Calculated properties

CuNbHf₂ [P4/mmm, #123] by DFT-r2SCAN => enthalpy of formation -0.01 eV per atom
Na₂Si₂O₅ [I4₁, #80] by DFT-r2SCAN => ρ 2.46 g cm⁻³, cohesive energy 5.55 eV per atom [measured: Na2Si2O5 (β, P21/c): density 2.56 g/cm³ (direct density measurement)]